formula & case & theory & remark & result \\
\hline
neutral aqueous hydrolysis of Si(OH)$_{3}$-F at the Si–F bond & 2 additional explicit water molecules, pure water, associative mechanism & ωB97M-V/C-PCM//B3LYP-D4 & this method missed its lab check; the change with temperature is unreliable & log10 of the Eyring rate constant per bond (s⁻¹) in pure water at 80 °C -1.6; log10 of the Eyring rate constant per bond (s⁻¹) in pure water at 160 °C -0.7 \\
the aqueous cleavage of the Al-N bond of AlCl2(H2O)-NHAl(OH)2(H2O) (a cluster model of AlN) by acid hydrolysis with H3O⁺ & 3 further explicit waters, etchant at 1 mol/L, hydrolysis & LC-ωPBE-D3(BJ)/SMD//B3LYP-D4 & this method missed its lab check; the change with temperature is unreliable; the metal has fewer neighbors than in many solids, so may react far more easily than its film; the metal may hold too few waters; ωB97M-V's barriers on metals are below measured ones; forms with a further bridge, which can be much lower, were left out & log10 of the per-bond transition state theory rate in s⁻¹ at 80 °C in 1 M etchant 5.8; log10 of the per-bond transition state theory rate in s⁻¹ at 160 °C in 1 M etchant 5.7 \\
Si-Si bond oxidation by H$_{2}$O$_{2}$ in water (silicon cluster model Si(OH)$_{3}$-SiH$_{2}$SiH$_{3}$) & 1 M etchant, +3 explicit H2O, multi-step oxidation & r2SCAN-D4/SMD//B3LYP-D4 & this method missed its lab check; the change with temperature is unreliable & log10 of the per-bond transition state theory rate in s⁻¹ at 80 °C in 1 M etchant 3.1 \\
aqueous Ge(OH)$_{3}$-OGe(OH)$_{3}$ + F⁻ reaction (Ge–O cleavage, GeO$_{2}$ cluster model) & no further explicit waters, etchant at 1 mol/L, associative path & PBE0-D3(BJ)/SMD//B3LYP-D4 & this method missed its lab check; the change with temperature is unreliable; the vibrations don't confirm a saddle; with so few waters the barrier may be far off & log10 of the per-bond transition state theory rate in s⁻¹ at 80 °C in 1 M etchant 4.8 \\
the aqueous cleavage of the Si-H bond of SiH(CH3)2-H (a cluster model of hydrogen-rich SiC or SiCO) by HF & 3 further explicit waters, etchant at 1 mol/L, direct path with no adduct & PBE0-D3(BJ)/SMD//B3LYP-D4 & this method missed its lab check; the change with temperature is unreliable & log10 of the per-bond transition state theory rate in s⁻¹ at 80 °C in 1 M etchant -4.0 \\
OH⁻ attack on Si(SiH$_{3}$)$_{3}$–Br (molecular model of silicon after a halogen etch) in water with rupture of the Si–Br bond & no added explicit water, 1 mol L⁻¹ etchant, direct reaction path bypassing any adduct & r2SCAN-D4/SMD//B3LYP-D4 & this method missed its lab check; the change with temperature is unreliable; rough, as its top isn't a saddle; with so few waters the barrier may be far off & log10 of the per-bond transition state theory rate in s⁻¹ at 80 °C in 1 M etchant 9.6 \\